First-principles data

trigonal NbS₃SeSn (P3m1, #156), fixed VSnS₃Se cell
functional: PBE+D3(BJ)
DOS within ~0.2 eV of E_F: 0.407 states/eV per atom

NbSSe, nanosheet
functional: MS2
DOS within ~0.2 eV of E_F: 0.649 states/eV per atom

cubic ordered Hf₀.₇₅Ti₀.₂₅N (Pm-3m, #221), biaxial ε_∥ = -1.5%, (001) plane
functional: DFT (r2SCAN)
DOS within ~0.2 eV of E_F: 0.360 states/eV per atom
strain-induced change in total energy: 11.18 meV/atom
direction-averaged in-plane stress σ_ip (positive for tension): -11.06 GPa

tetragonal CoFeNi (I4mm, #107)
functional: DFT (r2SCAN)
DOS within ~0.2 eV of E_F: 0.801 states/eV per atom
average v_F: 3.262 10⁵ m/s
spin polarization P close to the Fermi level: -69.16 %
highest spin magnetic moment among all atomic sites: 2.821 μB

monoclinic MoNb (P2/m, #10)
functional: DFT (r2SCAN)
DOS within ~0.2 eV of E_F: 0.605 states/eV per atom

cubic ordered Mg₀.₇₅Zn₀.₂₅S (Pm-3m, #221), fixed Mg₃ZnSe₄ cell
functional: DFT-PBE
remark: doubtful
DOS within ~0.2 eV of E_F: 0.021 states/eV per atom

Hf2NbO6 (P-3m1), -1.2% uniaxial strain along [0001]
functional: DFT-PBEsol
remark: doubtful: the average over energy may be far from the value at the Fermi level itself, and can even change the other way
DOS within ~0.2 eV of E_F: 0.715 states/eV per atom

hexagonal AlBMn₆Sb (P-6, #174), ferromagnetic order
functional: SCAN
DOS within ~0.2 eV of E_F: 0.584 states/eV per atom
spin polarization P close to the Fermi level: -25.24 %
highest spin magnetic moment among all atomic sites: 3.174 μB

hexagonal LaRh₅ (P6/mmm, #191), fixed LaCo₅ cell
functional: DFT-PBEsol
DOS within ~0.2 eV of E_F: 0.911 states/eV per atom

orthorhombic Ca₂GePd₂ (Fdd2, #43)
functional: DFT-PBE
DOS within ~0.2 eV of E_F: 0.318 states/eV per atom

tetragonal BaCaP₄Pd₄ (I4/mmm, #139)
functional: DFT (r2SCAN)
DOS within ~0.2 eV of E_F: 0.302 states/eV per atom

B2 MnNi (Pm-3m, #221), at a pressure of 20 GPa
functional: DFT-PBEsol
DOS within ~0.2 eV of E_F: 0.884 states/eV per atom
average v_F: 3.271 10⁵ m/s
spin polarization P close to the Fermi level: -44.30 %
highest spin magnetic moment among all atomic sites: 3.290 μB
directionally averaged bare plasma frequency: 5.896 eV
ab-plane unscreened plasma frequency: 5.747 eV

cubic CHgRu₃ (Pm-3m, #221)
functional: rev-vdW-DF2
DOS within ~0.2 eV of E_F: 1.361 states/eV per atom

PdCo3 (Pm-3m)
functional: DFT-PBE
DOS within ~0.2 eV of E_F: 1.143 states/eV per atom
average v_F: 2.892 10⁵ m/s
spin polarization P close to the Fermi level: -76.42 %
arithmetic mean of the Voigt and Reuss shear moduli: 94.71 GPa
E_Hill: 243.5 GPa
single-crystal elastic constant C11: 266.6 GPa

cubic AlLaNbO₆Pb (F-43m, #216)
functional: PBE+rVV10L
DOS within ~0.2 eV of E_F: 0.528 states/eV per atom

hexagonal MoPtSe₂Te₂ (P-6m2, #187)
functional: DFT-PBE
DOS within ~0.2 eV of E_F: 0.373 states/eV per atom

orthorhombic Bi₃Ga₂In₂P (Pmm2, #25)
functional: DFT-PBEsol
DOS within ~0.2 eV of E_F: 0.105 states/eV per atom

hexagonal B₂C₂Cd₃Si₃ (P-6m2, #187)
functional: revPBE
DOS within ~0.2 eV of E_F: 0.247 states/eV per atom

trigonal MoSeTe₃Ti (P3m1, #156), ε_[11-20] = -4.5%, uniaxial
functional: optB86b-vdW
DOS within ~0.2 eV of E_F: 0.345 states/eV per atom

tetragonal HgN₂Ti₂ (P4mm, #99)
functional: rSCAN
DOS within ~0.2 eV of E_F: 0.438 states/eV per atom

tetragonal Ba₂NbO₆Ti (P4/mmm, #123)
functional: DFT-PBE
DOS within ~0.2 eV of E_F: 0.207 states/eV per atom

Al
functional: PBEsol+SOC
DOS within ~0.2 eV of E_F: 0.390 states/eV per atom
average v_F: 14.85 10⁵ m/s

AgInSe2 (R-3m), +2.4% uniaxial strain along [1-100]
functional: DFT-PBEsol
DOS within ~0.2 eV of E_F: 0.354 states/eV per atom
average v_F: 4.760 10⁵ m/s
strain-induced change in total energy: 2.471 meV/atom
stress along the uniaxial loading direction (positive for tension): 1.623 GPa

NiCuAl3 (I4mm)
functional: DFT-PBE
DOS within ~0.2 eV of E_F: 0.405 states/eV per atom